| formula | case | functional | remark | piezoelectric modulus e33 [C/m²] | piezoelectric modulus e31 [C/m²] | piezoelectric modulus e32 [C/m²] | piezoelectric modulus e15 [C/m²] | piezoelectric modulus e24 [C/m²] |
|---|---|---|---|---|---|---|---|---|
| polar o-ZrO2 co-doped with cation-site Sc (3.12%) and anion-site H (1.56%) | fully relaxed (zero stress), one Zr31ScO63H SQS realization, single ferroelectric domain, Voigt axes 1 ∥ long lattice vector and 3 ∥ P counted from fluorite | HSE06 | not checked against measurements | -1.31 | -1.91 | -1.73 | -0.32 | 0.60 |
| polar o-Hf0.5Zr0.5O2 co-doped with cation-site La (12.5%) and anion-site F (6.25%) | fully relaxed (zero stress), one Hf14Zr14La4O60F4 SQS realization, single ferroelectric domain, Voigt axes 1 ∥ long lattice vector and 3 ∥ P counted from fluorite | PBEsol | not checked against measurements | -1.28 | -1.52 | -1.13 | -0.18 | 0.65 |